Computed values

Within DFT (PBE), AlBN₂ (space group P3m1, No. 156) is found to have a cell volume per atom of 8.4 Å^3/atom.

Within HSE06@PBE, a (101̄0)-oriented surface of ordered Si₀.₅Sn₀.₅ (space group P6₃mc, No. 186) (7.4-Å-thick slab passivated with hydrogen) is found to have a calculated energy band gap of 1.57 eV.

Within DFT (PBE), CuBS2 (space group I-42d) is found to have a cell volume per atom of 14.4 Å^3/atom.

Within rev-vdW-DF2, a free-standing 2D crystal of ordered Hf₀.₄Zr₀.₂Ti₀.₄S₂ (space group C2, No. 5) (thickness of 2 layers) is found to have an E_vac − E_VBM of 6.37 eV.

A (100)-oriented surface of ordered ZnS₀.₈Te₀.₂ (space group I4̄m2, No. 119) (3.9 Å thin film) was studied in r2SCAN meta-GGA (remark: doubtful: the cells may differ in a second way, such as a distortion that only some of them made, so their differences needn't come from the stated change), where its E_vac − E_VBM equals 5.14 eV.

Within DFT (PBEsol), a neutral H interstitial in TaWN2 (space group Pmm2) (24-atom cell) is found to have a density of states N(E) averaged over approximately E_F ± 0.4 eV of 0.390 states/eV per atom.

Within DFT-LDA, ordered Hf₀.₆Zr₀.₄N (space group Immm, No. 71) is found to have a density of states N(E) averaged over approximately E_F ± 0.2 eV of 0.292 states/eV per atom.

Ta₃Sb (space group Pm3̄n, No. 223) was studied in DFT (PBE), where its a-axis length equals 5.300 Å. When Ta3Sb (Pm-3n) is measured, a = 5.259 Å (A15).

Within DFT (PBEsol), BaHg (space group R3̄m, No. 166) is found to have a cell volume per atom of 34.2 Å^3/atom.

The (11-20) surface of Ga2S3 (space group R-3c) (9.3 Å film) was studied in r2SCAN+D3(BJ), where its electron affinity equals 5.62 eV.

zircon-type HfSiO₄ was studied in SevenNet-0+D3(BJ) (machine-learned potential), where its E_form equals -3.30 eV/atom. Experiment gives it a formation enthalpy of -2050.6 kJ/mol (hafnon (zircon structure), 298 K, drop solution calorimetry).

A (110)-oriented surface of SiO₂ (space group I4̄, No. 82) (18.8 Å thin film) was studied in DFT (PBEsol), where its electron affinity equals 4.33 eV. In the lab, SiO2 (phase not stated) shows an electron affinity of 0.9 eV.

The (100) surface of ZrLi (space group P4/nmm) (4.5 Å film) was studied in DFT (PBEsol), where its vacuum work function equals 3.33 eV.

A (001)-oriented surface of cubic ScN (9.0 Å thin film) was studied in DFT (PBE), where its electron affinity equals 3.44 eV.

A free-standing 2D crystal of ordered TaTe₀.₅S₁.₅ was studied in HSE06 hybrid DFT, where its calculated energy band gap equals 0.00 eV.

Within PBE0, ordered AlAs₀.₅P₀.₅ (space group P4̄m2, No. 115) is found to have a calculated energy band gap of 2.65 eV.

CsZnBAsPO₈ (space group P1, No. 1) was studied in DFT-LDA, where its avg. distance from As to its 4 NNs equals 1.700 Å.

Au₂In₄AgSn₃ (space group Amm2, No. 38) was studied in DFT (PBEsol) (remark: doubtful: the cell and its end members may not have kept one structure), where its ΔH_mix relative to AuIn₂Sn₂ (Fmm2) and AuIn₂Ag₂ (Fmm2) equals 29.94 meV atom⁻¹.

Within r2SCAN meta-GGA, the neutral Se vacancy (site 1 of 3) in a sheet of ordered GeS₀.₅Se₁.₅ (36 atoms per supercell) is found to have a density of states N(E) averaged over approximately E_F ± 0.4 eV of 0.184 states/eV per atom.

Within DFT (PBE), a (0001)-oriented surface of 4H-Ag (space group P6₃/mmc, No. 194) (7.0 Å thin film) is found to have a specific surface energy of 0.77 J m⁻². Experiment gives Ag (Fm-3m) a mean surface energy of 1.1 J/m² (at the melting point).

Within DFT (PBEsol), zinc-blende TaC is found to have a density of states N(E) averaged over approximately E_F ± 0.4 eV of 0.375 states/eV per atom.

Within DFT (PBE), a (100)-oriented surface of NbO₂ (space group C2/m, No. 12) (18.5 Å thin film) is found to have a specific surface energy of 1.18 J m⁻².

Within DFT (PBEsol), a Hg atom occupying an In lattice site (site 1 of 2) in ordered In₀.₄Ga₀.₄Al₀.₂As (space group Cm, No. 8) (1 in every 6 substituted) is found to have a substitutional energy of 1.02 eV.

Nb substituting for W (next to 2 Mo and 6 W) in W3Mo2 (space group Fmmm) (8.33% Nb) was studied in DFT (PBEsol), where its density of states N(E) averaged over approximately E_F ± 0.4 eV equals 0.554 states/eV per atom.